First-principles data

Formula; Symmetry; System; Theory; Remark; Highest zone-center phonon [cm-1]
WAl5; R32; +3.6% uniaxial strain along [1-100], other dimensions held; PBEsol; without LO-TO splitting; 390
In2GaTeSe2; P3m1; -; r2SCAN+D3(BJ); without LO-TO splitting; 259
Ta3Mg; P4/mmm; on the lattice of Ta3In; r2SCAN; without LO-TO splitting; 288
MgCd3Zn3Se7; R3m; -; PBEsol; without LO-TO splitting; 314
GeScSbSe; P3m1; -; SevenNet-l3i5+D3(BJ) (machine-learned potential); without LO-TO splitting; 283
Mo3Pb; Pm-3n; -; PBEsol; without LO-TO splitting; 214
GePb2Te3; P-3m1; at 6 GPa; HSE06; without LO-TO splitting; 163
CaMg5P4; P-3m1; -; SG4; without LO-TO splitting; 345
Tl2MgSiS4; I-42m; on the lattice of K2MgSiS4; PET-OMAD-S (machine-learned potential); without LO-TO splitting; 496
ordered Ge1.5Si1.5C; Pmm2; at 4.5 GPa; SevenNet-0 (machine-learned potential); "doubtful: it relaxed to a cell whose proportions differ from the given one's by over 8%; without LO-TO splitting"; 730
Ca2NiPtGa; Imm2; -; r2SCAN; without LO-TO splitting; 232
In5GaS8; I-4; at 4 GPa; r2SCAN; without LO-TO splitting; 323
ordered Sn0.5Ge0.5; P3m1; -; MACE-MPA-0+D3(BJ) (machine-learned potential); without LO-TO splitting; 224
WHfZrO6; P312; -; PBEsol; "doubtful: the cells may be in different spin or electronic states, so their differences needn't come from the stated change; without LO-TO splitting"; 653
Cs2TeCl4I2; I4/mmm; at 1.5 GPa; r2SCAN; without LO-TO splitting; 270
TaSe2H; R3m; on the lattice of TaS2H; r2SCAN+D3(BJ); without LO-TO splitting; 1451
Sc4Pd3PtBi4; P-43m; on the lattice of Gd4Pd3PtBi4; PET-OMat-S (machine-learned potential); without LO-TO splitting; 177
Ga2B3P5; Imm2; -; PBEsol; without LO-TO splitting; 729
InCu4Sn; F-43m; -; PBEsol; without LO-TO splitting; 285
Co3Ga2Ge; Cmmm; -; HSE06; without LO-TO splitting; 255
CdZrN2; R-3m; -; PBEsol; without LO-TO splitting; 583
CdZrZn2; P4/mmm; -; PET-MAD-S 1.6 (machine-learned potential); "doubtful: it relaxed to a cell whose proportions differ from the given one's by over 8%; without LO-TO splitting"; 193
Pt6In2N; Fm-3m; -; HSE06; without LO-TO splitting; 387
CuHg2GaTe3S; Cm; +3.6% biaxial strain in the (001) plane, other dimensions held; PET-OMAD-S+D3(BJ) (machine-learned potential); without LO-TO splitting; 271
BaInAlGe2; P3m1; -; HSE06; without LO-TO splitting; 259
Ni3S; Cmcm; -; r2SCAN; without LO-TO splitting; 431
Ti4ZrMo3C4; R3m; -; PBEsol; without LO-TO splitting; 699
HfTaPt10; C2/m; -; PBEsol; without LO-TO splitting; 187
K5H4F; R-3m; +1.2% shear strain between [0001] and [11-20]; HSE06; without LO-TO splitting; 803
Mg4TeSe3; Pm-3m; +2% biaxial strain in the (111) plane; PBEsol; without LO-TO splitting; 261
Mg2YPd2; I4/mmm; on the lattice of Mg2YNi2; HISS; without LO-TO splitting; 374
Hf3NbC2N2; P4/mmm; -; PBEsol; without LO-TO splitting; 646